{"formula": "Si0.5Ge0.5(100), dimers OH-terminated on Si and H-terminated on Ge, alternating sides along the row", "case": "band of the bend of GeH bonded to Ge and two Si (2 modes per cell) at the reacting site before the step O-H* + Hf(NMe2)4 → O-Hf(NMe2)3* + HNMe2, lateral cell size 1.2 nm²", "xc": "rev-vdW-DF2", "remark": "not checked against measurements; one random arrangement of the alloy", "infrared band strength per cell for out-of-plane polarisation [km/mol]": 0.8}
{"formula": "amorphous SiO2 with 4.1 OH per nm²", "case": "band of the bend of OH bonded to Si (the highest in wavenumber of 3 such; one mode per cell) at the reacting site before the step O-H* + Si(nPr)(OMe)3 → O-Si(OMe)3* + C3H8, 1.5 nm² cell", "xc": "GGA-PBEsol", "remark": "not checked against measurements; one small patch, and a learned potential made the glass; rough, from few k-points", "infrared band strength per cell, summed over the two in-plane axes [km/mol]": 200}
{"formula": "β-Si3N4(0001) with 6.0 NH2 and 6.0 NH per nm²", "case": "band of the antisymmetric Mo-F stretch of F bonded to Mo (mixed with the motion of the slab's own bonds; 2 modes per cell) at the reacting site after the step N-H* + MoF6 → N-MoF5* + HF, 1.5 nm² cell", "xc": "GGA-PBEsol", "remark": "not checked against measurements; other bonds also changed, which the equation doesn't show; the product may have lower forms; less sure, as it couples to atoms that were held; rough, from few k-points", "infrared band strength per cell, summed over the two in-plane axes [km/mol]": 300}
{"formula": "bare Mo(110)", "case": "band of the Si-H stretch of SiH bonded to four Mo (one mode per cell) at the reacting site after the step SiH2Cl* → SiH2* + Cl* (earlier: SiH2Cl2 dissociates at its bond to Cl), 1.1 nm² cell", "xc": "r2SCAN+rVV10", "remark": "not checked against measurements; the product may have lower forms", "infrared band strength per cell for out-of-plane polarisation [km/mol]": 31}
{"formula": "clean Si(001)-2×1", "case": "band of the antisymmetric stretch of H bonded to Ge and Si (one mode per cell) at the reacting site after the step Ge2H6(g) → Ge2H5* + H* (at neighbouring atoms of two dimers in one row (bare Si and bare Ge)), 2.4 nm² cell", "xc": "rev-vdW-DF2", "remark": "not checked against measurements; the product may have lower forms", "infrared band strength per cell for out-of-plane polarisation [km/mol]": 180}
{"formula": "hydroxylated monoclinic HfO2(-111), with 2.3 terminal OH and 2.3 bridging OH per nm²", "case": "band of the Mo-O stretch of O bonded to Hf and Mo (one mode per cell) at the reacting site after the step O-MoO2Cl* + H2O → O-MoO2(OH)* + HCl (earlier: MoO2Cl2 binds at O-H and loses Cl as HCl), 1.3 nm² cell", "xc": "r2SCAN+rVV10", "remark": "not checked against measurements; the product may have lower forms", "infrared band strength per cell for out-of-plane polarisation [km/mol]": 22}
{"formula": "GaN(0001), with OH on three in four of the top Ga atoms and H2O on the rest", "case": "band of the O-H stretch of OH bonded to Ga (2 modes per cell), 1.0 nm² cell", "xc": "GGA-PBEsol", "remark": "not checked against measurements; the slab has an unscreened polarization field; another conformer than in r2SCAN+rVV10", "infrared band strength per cell for out-of-plane polarisation [km/mol]": 13}
{"formula": "hydroxylated α-Al2O3(1-102) surface with 4.1 terminal and 4.1 bridging OH groups per nm²", "case": "band of the Al-O stretch of OH bonded to Al (5 modes per cell), lateral cell size 1.2 nm²", "xc": "rev-vdW-DF2", "remark": "not checked against measurements", "infrared band strength per cell for out-of-plane polarisation [km/mol]": 160}